First-principles data

Formula; Space group; Case; Method; Remark; Result
rock-salt indium monoselenide; -; (001) biaxial strain, ε = +1.5%; optB88-vdW; doubtful: the k-mesh, or the interpolation on it, may be too coarse; "energy relative to the unstrained cell 3.175 meV/atom; mean in-plane stress, positive in tension 0.870 GPa"
As1 Mg4 P7 Sr1; P1, #1; -; PET-OMAD-S (machine-learned potential); -; bulk modulus 58 GPa
Ge2 Si4 Ta1 Ti2; C222, #21; -; MACE-MPA-0 (machine-learned potential); -; lowest optical phonon at the zone centre (negative if imaginary) 129.1 cm⁻¹
Au1 Cl3 Cs2 K2; P4/mmm, #123; -; N12-SX; -; "hole mass (harmonic mean over directions) 0.950 m_e; energy of mixing from K4AuCl3 and Cs4AuCl3 in the Pm-3m structure 33.81 meV/atom"